First-principles data

With MS-PBEl, we obtain for the (110) surface of Nb2MoNi (P4/mmm) (9.1 Å film) (remark: doubtful: it includes the strain energy of another functional's geometry) a surface energy of 2.3 J/m².
Calculations on a neutral Hf vacancy (site 3 of 3) in Hf6TiC7 (R-3m) (42-atom cell, from the pure elements) with HSE06 hybrid DFT (remark: doubtful: it includes the strain energy of another functional's geometry) yield a defect formation enthalpy ΔH_f of 11.0 eV.
Calculations on a Zn-on-Cu substitution (ZnCu) in MgPd2Cu (C2/m) (on 1 of 8 sublattice sites) with r2SCAN meta-GGA (remark: doubtful: the cells may differ in a second way, such as a distortion that only some of them made, so their differences needn't come from the stated change) yield an electronic density of states near the Fermi level (within about 0.4 eV) of 0.232 states/eV per atom.
With DFT (PBEsol), we obtain for Sr2InAs2 (Cmc2_1) a formation energy of -0.8 eV/atom.
With PBEsol0, we obtain for Mg4SnTe4Se (Cm) a computed E_g of 2.6 eV.
With r2SCAN meta-GGA, we obtain for a neutral Al interstitial (Al_i) in HfPt5Al (P4/mmm) (28 atoms per supercell) an electronic density of states near the Fermi level (within about 0.4 eV) of 0.130 states/eV per atom.
With r2SCAN meta-GGA, we obtain for a neutral Sb-on-Ga antisite (site 2 of 4) in Ga7AsSb6 (Imm2) (28-atom cell, from the pure elements) a defect formation enthalpy ΔH_f of 2.1 eV.
With HSE06 hybrid DFT, we obtain for Cu3SbTe4 (Pmn2_1) an electronic density of states near the Fermi level (within about 0.4 eV) of 0.215 states/eV per atom.